Simulation summary

Al(Me-amd)Cl2 adsorbed on Al-terminated RuAl(100), Me-amd: N,N'-dimethylacetamidinate; r²SCAN+rVV10//rev-vdW-DF2 (remark: the same calculation in rev-vdW-DF2 missed its lab check on binding energies); adsorption free energy in the harmonic approximation at 200 °C and 10 Pa: -0.84 eV; adsorption free energy in the harmonic approximation at 300 °C and 10 Pa: -0.51 eV; adsorption free energy in the harmonic approximation at 400 °C and 10 Pa: -0.18 eV
CH₂CHCHCH₂(ads) on Ru(101̄5); RPBE//rev-vdW-DF2 (remark: the same calculation in rev-vdW-DF2 missed its lab check on binding energies); adsorption free energy in the harmonic approximation at 200 °C and 10 Pa: -0.70 eV; adsorption free energy in the harmonic approximation at 300 °C and 10 Pa: -0.43 eV; adsorption free energy in the harmonic approximation at 400 °C and 10 Pa: -0.16 eV